Calculated properties

With DFT-LDA, we obtain for an AbA BcB-stacked parallel heterobilayer of MoSe<sub>2</sub> atop WSe<sub>2</sub> (sites lettered from the bottom, anions in capitals, strained to a common lattice, in an applied vertical field D/ε0, positive upward, atoms held fixed, steps are vacuum above minus below, without the applied field's own drop) (remark: not checked against measurements) a potential step under an external out-of-plane electric field of 2 V/nm of 2134.5 mV. With rev-vdW-DF2, we obtain for a 3-layer stack of WSe2 in AbA CaC AbA stacking (sites lettered from the bottom, anions in capitals, in an applied vertical field D/ε0, positive upward, atoms held fixed, steps are vacuum above minus below, without the applied field's own drop) (remark: not checked against measurements) a potential step under an external out-of-plane electric field of 2 V/nm of 3402.0 mV. With DFT-LDA, we obtain for a parallel-aligned InSe homobilayer with AbbA-BccB stacking order (registry given bottom first, anions in caps, applied E<sub>z</sub> = D/ε0 with z pointing up, frozen ions, vacuum potential offset is upper side minus lower side, applied ramp subtracted) (remark: not checked against measurements) a potential step under an external out-of-plane electric field of 2 V/nm of 2891.9 mV. With DFT-LDA, we obtain for bilayer ZrSe<sub>2</sub> (antiparallel, AbC AcB stacking) (registry given bottom first, anions in caps, applied E<sub>z</sub> = D/ε0 with z pointing up, frozen ions, vacuum potential offset is upper side minus lower side, applied ramp subtracted) (remark: not checked against measurements; rough where the gap nearly closes) a potential step under an external out-of-plane electric field of 2 V/nm of 2241.4 mV. Calculations on an antiparallel bilayer of PtSe2 in AbC AcB stacking (sites lettered from the bottom, anions in capitals, in an applied vertical field D/ε0, positive upward, atoms held fixed, steps are vacuum above minus below, without the applied field's own drop) with r²SCAN+rVV10 (remark: not checked against measurements) yield a potential step under an external out-of-plane electric field of 2 V/nm of 2083.4 mV. Calculations on an AbA CaC-stacked parallel heterobilayer of WS<sub>2</sub> atop MoS<sub>2</sub> (sites lettered from the bottom, anions in capitals, strained to a common lattice, in an applied vertical field D/ε0, positive upward, atoms held fixed, steps are vacuum above minus below, without the applied field's own drop) with rev-vdW-DF2 (remark: not checked against measurements) yield a potential step under an external out-of-plane electric field of 2 V/nm of 2179.6 mV. Calculations on a 3-layer stack of MoSe2 in AbA BcB CaC stacking (sites lettered from the bottom, anions in capitals, in an applied vertical field D/ε0, positive upward, atoms held fixed, steps are vacuum above minus below, without the applied field's own drop) with DFT-LDA (remark: not checked against measurements) yield a potential step under an external out-of-plane electric field of 2 V/nm of 3246.5 mV. With r²SCAN+rVV10, we obtain for a CuInP2S6-type monolayer of CuInP2S6 in its polar form (the polar form is taken with its dipole pointing up, in an applied vertical field D/ε0, positive upward, atoms held fixed, steps are vacuum above minus below, without the applied field's own drop) (remark: not checked against measurements) a potential step under an external out-of-plane electric field of 2 V/nm of 1501.9 mV. With r²SCAN+rVV10, we obtain for bilayer MoSSe with the Se–Se interface (S–Mo–Se/Se–Mo–S) and AbA BcB stacking (registry given bottom first, anions in caps, applied E<sub>z</sub> = D/ε0 with z pointing up, frozen ions, vacuum potential offset is upper side minus lower side, applied ramp subtracted) (remark: not checked against measurements) a potential step under an external out-of-plane electric field of 2 V/nm of 2096.7 mV. With rev-vdW-DF2, we obtain for a 3-layer stack of H-MoTe2 in AbA BcB AbA stacking (registry given bottom first, anions in caps, applied E<sub>z</sub> = D/ε0 with z pointing up, frozen ions, vacuum potential offset is upper side minus lower side, applied ramp subtracted) (remark: not checked against measurements) a potential step under an external out-of-plane electric field of 2 V/nm of 3836.8 mV.